Calculations on TaRhAu2 in Pmma with DFT-r2SCAN yield a bulk modulus of 182 GPa.